According to r²SCAN+rVV10, a free-standing (001) slab of polar orthorhombic (Pca21) HfO₂ with 6 cation layers (polar axis [001], 1×2 slab with 2 OH⁻ added to the positively poled face and 2 H⁺ to the negatively poled face, 2 Hf replaced by Lu and 1 O removed per 52 Å² cell, Lu in the outermost cation layer of the positively poled face) (remark: not checked against measurements; includes a lasting rearrangement of the host; sensitive to the arrangement of H) has a dopant-induced shift in the vacuum-level step ΔE_vac (P+ surface minus P− surface) of -0.10 eV.

At the r²SCAN on r²SCAN+rVV10 geometries level, a free-standing (001) slab of polar orthorhombic (Pca21) HfO₂ with 6 cation layers (polar axis c, 1×2 cell, with 2 × (OH⁻ added on the positive face and H⁺ added on the negative face), doped with 1 Y for Hf and 1 interstitial H per 52 Å² cell, dopants in the middle layers) (remark: not checked against measurements; includes a lasting rearrangement of the host; sensitive to the arrangement of H; its sign can depend on which middle layer the dopants took) shows a dopant-induced shift in the vacuum-level step ΔE_vac (P+ surface minus P− surface) of -0.22 eV.